Simulation summary

According to HSE06, Bi on Si's site next to interstitial F in diamond cubic Si (space group Fd-3m) has a binding energy E_b for Bi(Si)[+1] + F(i)[+1] -> (Bi(Si)–F(i))[+2] (positive means attraction) of -0.48 eV and a binding energy E_b for Bi(Si)[+1] + F(i)[−1] -> (Bi(Si)–F(i))[0] (positive means attraction) of 0.88 eV.
According to HSE06, Se on As's site next to Zn on Ga's site in zinc-blende GaAs (space group F-43m) has a binding energy E_b for Fermi level at the valence band maximum (positive means attraction) of 0.53 eV, a binding energy E_b for Fermi level in the middle of the gap (positive means attraction) of 0.53 eV, a binding energy E_b for Fermi level at the conduction band minimum (positive means attraction) of 0.53 eV and a binding energy E_b for neutral defects (positive means attraction) of 1.88 eV.
According to PBE0, Sn on In's site next to Zn on In's site in bixbyite In2O3 (space group Ia-3) has a binding energy E_b for Sn(In)[+1] + Zn(In)[0] -> (Sn(In)–Zn(In))[+1] (positive means attraction) of 0.18 eV and a binding energy E_b for Sn(In)[+1] + Zn(In)[−1] -> (Sn(In)–Zn(In))[0] (positive means attraction) of 0.48 eV.
At the HSE06 level, Ga on Ge's site next to a vacancy of O in rutile GeO2 (space group P42/mnm) shows a binding energy E_b for Fermi level at the valence band maximum (positive means attraction) of 0.84 eV, a binding energy E_b for Fermi level in the middle of the gap (positive means attraction) of 1.08 eV, a binding energy E_b for Fermi level at the conduction band minimum (positive means attraction) of 0.35 eV and a binding energy E_b for neutral defects (positive means attraction) of 2.92 eV.
According to r2SCAN, the v(In)–H(i) pair in InGaZnO4 (space group P2/m) (ordered alloy phase) has a binding energy E_b for v(In)[−2] + H(i)[+1] -> (v(In)–H(i))[−1] (positive means attraction) of 2.16 eV and a binding energy E_b for v(In)[−3] + H(i)[+1] -> (v(In)–H(i))[−2] (positive means attraction) of 2.41 eV.
According to r2SCAN, the Cl(O)–Si(Al) pair in alpha-Al2O3 (remark: Cl_O–Si_Al(-2) has rearranged away from the named sites; the host may rearrange around Cl_O–Si_Al(-2); the host may rearrange around Cl_O(-1)) has a binding energy E_b for Cl(O)[−1] + Si(Al)[−1] -> (Cl(O)–Si(Al))[−2] (positive means attraction) of 2.38 eV.
According to HSE06, the v(O)–v(Zr) pair in monoclinic ZrO2 (space group P2_1/c) (remark: the host may rearrange around v_O–v_Zr(+2); a lower state of v_O–v_Zr(+2) may be missing; the host may rearrange around v_Zr(0); v_Zr can rearrange into a lower defect) has a binding energy E_b for v(O)[+2] + v(Zr)[0] -> (v(O)–v(Zr))[+2] (positive means attraction) of 0.85 eV.
At the HSE06 level, O on C's site next to S on C's site in C (space group Fd-3m) shows a binding energy E_b for O(C)[0] + S(C)[+2] -> (O(C)–S(C))[+2] (positive means attraction) of 2.81 eV and a binding energy E_b for O(C)[0] + S(C)[+1] -> (O(C)–S(C))[+1] (positive means attraction) of 3.99 eV.